Formula & Space group & Method & Result \\
\hline
BaSeHI & No. 12 & r²SCAN+rVV10 & avg. Bader vol. (Ba) 29.6 Å^3; avg. Bader vol. (H) 7.6 Å^3; avg. Bader vol. (Se) 39.0 Å^3; avg. Bader vol. (I) 56.6 Å^3 \\
InMnAc$_{2}$O$_{6}$ & No. 12 & r²SCAN+U & avg. Bader vol. (Mn) 7.8 Å^3; avg. Bader vol. (In) 10.9 Å^3; avg. Bader vol. (Ac) 20.9 Å^3; avg. Bader vol. (O) 12.9 Å^3 \\
Cs3Rb3NiF8 & R-3m & r²SCAN+U & avg. Bader vol. (Cs) 34.1 Å^3; avg. Bader vol. (Rb) 25.9 Å^3; avg. Bader vol. (Ni) 9.4 Å^3; avg. Bader vol. (F) 16.5 Å^3 \\
Bi$_{2}$GaIn$_{6}$ & No. 38 & r²SCAN+rVV10 & avg. Bader vol. (In) 26.3 Å^3; avg. Bader vol. (Ga) 21.4 Å^3; avg. Bader vol. (Bi) 33.8 Å^3 \\
MnMg$_{4}$B$_{10}$ & No. 191 & r2SCAN & avg. Bader vol. (Mg) 4.9 Å^3; avg. Bader vol. (Mn) 8.8 Å^3; avg. Bader vol. (B) 11.0 Å^3 \\
BaSrMgSe3 & Pnma & r²SCAN+rVV10 & avg. Bader vol. (Ba) 27.7 Å^3; avg. Bader vol. (Sr) 20.1 Å^3; avg. Bader vol. (Mg) 6.4 Å^3; avg. Bader vol. (Se) 40.1 Å^3 \\
Ru$_{3}$Ta & No. 44 & r2SCAN & avg. Bader vol. (Ta) 12.7 Å^3; avg. Bader vol. (Ru) 15.1 Å^3 \\
Bi$_{2}$InSr$_{2}$ & No. 36 & r²SCAN+rVV10 & avg. Bader vol. (Sr) 22.4 Å^3; avg. Bader vol. (In) 30.3 Å^3; avg. Bader vol. (Bi) 51.0 Å^3 \\
GaS (gallium(II) sulfide) & No. 166 & r²SCAN+rVV10 & avg. Bader vol. (Ga) 15.5 Å^3; avg. Bader vol. (S) 27.7 Å^3 \\
Cu$_{3}$GeS$_{4}$ & No. 121 & r2SCAN & avg. Bader vol. (Cu) 13.2 Å^3; avg. Bader vol. (Ge) 13.4 Å^3; avg. Bader vol. (S) 22.7 Å^3 \\
Al$_{5}$GaIr$_{6}$ & No. 65 & r2SCAN & avg. Bader vol. (Ir) 21.9 Å^3; avg. Bader vol. (Ga) 9.5 Å^3; avg. Bader vol. (Al) 4.2 Å^3 \\
Mg8IrAg2 & C2/m & r2SCAN & avg. Bader vol. (Mg) 7.6 Å^3; avg. Bader vol. (Ir) 59.6 Å^3; avg. Bader vol. (Ag) 46.0 Å^3 \\
In$_{2}$(SO$_{4}$)$_{3}$·5H$_{2}$O & No. 2 & r²SCAN+rVV10 & avg. Bader vol. (In) 11.4 Å^3; avg. Bader vol. (H) 1.5 Å^3; avg. Bader vol. (S) 3.5 Å^3; avg. Bader vol. (O) 16.4 Å^3 \\
TiCrAsO$_{6}$ & No. 163 & r²SCAN+U & avg. Bader vol. (Cr) 8.1 Å^3; avg. Bader vol. (Ti) 6.7 Å^3; avg. Bader vol. (As) 5.8 Å^3; avg. Bader vol. (O) 11.3 Å^3 \\
Y$_{6}$Sr$_{7}$SF$_{30}$ & No. 148 & r2SCAN & avg. Bader vol. (Sr) 15.9 Å^3; avg. Bader vol. (Y) 11.6 Å^3; avg. Bader vol. (S) 24.3 Å^3; avg. Bader vol. (F) 12.9 Å^3 \\
BiAu$_{4}$Pd$_{3}$ & No. 71 & r2SCAN & avg. Bader vol. (Pd) 16.5 Å^3; avg. Bader vol. (Au) 18.3 Å^3; avg. Bader vol. (Bi) 18.9 Å^3 \\
Fe3RhPt2 & P4/mmm & r2SCAN & avg. Bader vol. (Fe) 10.0 Å^3; avg. Bader vol. (Rh) 16.0 Å^3; avg. Bader vol. (Pt) 17.9 Å^3 \\
GaInAu$_{5}$ & No. 123 & r2SCAN & avg. Bader vol. (Au) 20.7 Å^3; avg. Bader vol. (In) 15.8 Å^3; avg. Bader vol. (Ga) 11.4 Å^3 \\
Tl4I3F & Immm & r²SCAN+rVV10 & avg. Bader vol. (Tl) 32.2 Å^3; avg. Bader vol. (I) 50.1 Å^3; avg. Bader vol. (F) 17.3 Å^3 \\
Cs3Ce2ScTe6 & C2/m & r²SCAN+rVV10 & avg. Bader vol. (Cs) 40.4 Å^3; avg. Bader vol. (Ce) 23.1 Å^3; avg. Bader vol. (Sc) 12.5 Å^3; avg. Bader vol. (Te) 49.8 Å^3 \\
Ba$_{2}$NdNbO$_{6}$ (barium neodymium niobate) & No. 225 & r2SCAN & avg. Bader vol. (Ba) 24.2 Å^3; avg. Bader vol. (Nd) 15.6 Å^3; avg. Bader vol. (Nb) 8.7 Å^3; avg. Bader vol. (O) 14.7 Å^3 \\
Th2Ta2O9 & C2221 & r2SCAN & avg. Bader vol. (Th) 17.0 Å^3; avg. Bader vol. (Ta) 9.1 Å^3; avg. Bader vol. (O) 12.8 Å^3 \\
MnCrVSi & No. 216 & r2SCAN & avg. Bader vol. (V) 9.8 Å^3; avg. Bader vol. (Cr) 10.9 Å^3; avg. Bader vol. (Mn) 11.9 Å^3; avg. Bader vol. (Si) 14.4 Å^3 \\
Mo$_{3}$P$_{2}$ & No. 62 & r2SCAN & avg. Bader vol. (Mo) 13.8 Å^3; avg. Bader vol. (P) 15.1 Å^3 \\
ordered Mg$_{0.5}$Zn$_{0.5}$Al$_{7}$ & No. 38 & r2SCAN & avg. Bader vol. (Mg) 5.7 Å^3; avg. Bader vol. (Zn) 19.0 Å^3; avg. Bader vol. (Al) 16.8 Å^3 \\
GaAu$_{6}$Ag & No. 123 & r2SCAN & avg. Bader vol. (Ag) 15.3 Å^3; avg. Bader vol. (Au) 18.3 Å^3; avg. Bader vol. (Ga) 12.9 Å^3 \\
Pd$_{2}$Y$_{3}$La & No. 26 & r2SCAN & avg. Bader vol. (La) 26.6 Å^3; avg. Bader vol. (Y) 19.0 Å^3; avg. Bader vol. (Pd) 37.6 Å^3 \\
PaCa$_{2}$Tl$_{3}$Se$_{6}$ & No. 12 & r²SCAN+rVV10 & avg. Bader vol. (Tl) 30.9 Å^3; avg. Bader vol. (Ca) 14.0 Å^3; avg. Bader vol. (Pa) 20.0 Å^3; avg. Bader vol. (Se) 34.8 Å^3 \\
LaPdPtIn & P-3m1 & r2SCAN & avg. Bader vol. (La) 21.3 Å^3; avg. Bader vol. (Pd) 21.8 Å^3; avg. Bader vol. (Pt) 25.0 Å^3; avg. Bader vol. (In) 20.3 Å^3 \\
Ru3AuAl4 & Pmmm & r2SCAN & avg. Bader vol. (Ru) 22.3 Å^3; avg. Bader vol. (Au) 22.2 Å^3; avg. Bader vol. (Al) 5.2 Å^3 \\
LaFe2Al2B & P4/mmm & r2SCAN & avg. Bader vol. (La) 22.0 Å^3; avg. Bader vol. (Fe) 17.0 Å^3; avg. Bader vol. (Al) 14.1 Å^3; avg. Bader vol. (B) 11.1 Å^3 \\
InPt$_{5}$P & No. 123 & r2SCAN & avg. Bader vol. (Pt) 17.3 Å^3; avg. Bader vol. (In) 12.8 Å^3; avg. Bader vol. (P) 10.8 Å^3 \\